sodium ruthenium iridium oxide Na4RuIrO6 (No. 5) by MACE-MPA-0 (machine-learned potential) → formation enthalpy -1.4 eV/atom
ordered In0.5Ga0.5Se (No. 160) by PET-OMAD-S+D3(BJ) (machine-learned potential) → K_0 36 GPa